Computed values

With r2SCAN, we obtain for the Au-In compound Au₆In (R-3) (at 5 gigapascals) a lattice constant a of 12.22 Å, a c-axis length of 2.858 Å, a nearest-neighbor distance averaged over all atoms of 2.813 Å and a mean distance d_avg of the 8 nearest atoms from the In site of 2.874 Å.
Calculations on K₂CdSiTe₄ (I-42m) (I-42m ordering, 100% unlike pairs) with HSE06 yield a lattice constant a of 8.669 Å, a c-axis length of 7.242 Å, a density ρ of 4.449 g cm⁻³ and a nearest-neighbor distance averaged over all atoms of 2.843 Å.
With r2SCAN, we obtain for Sr₂Ag₂Bi₂Se₃S₃ (Pm) a lattice constant a of 8.537 Å, a unit-cell parameter b of 4.159 Å, a c-axis length of 9.121 Å, a density ρ of 6.023 g cm⁻³, a nearest-neighbor distance averaged over all atoms of 2.779 Å and a lattice angle β of the conventional cell of 103.5 deg.
Measurements on ZnO (rock salt, Fm-3m) find a = 4.27 Å (298 K, high-pressure phase, extrapolated to zero pressure, high-pressure X-ray diffraction). Measurements on unstrained ZnO (rock salt, Fm-3m) find a density of 6.91 g/cm³. Calculations on B1 ZnO ([111] axis strained uniaxially by -0.5%) with HSE06 yield a lattice constant a of 4.271 Å, a density ρ of 6.937 g cm⁻³, a nearest-neighbor distance averaged over all atoms of 2.136 Å, a shortest Zn–X distance (X in the first shell) of 2.136 Å, a distance from Zn to its farthest first-shell neighbor of 2.136 Å and an average transverse strain of 0.138 %.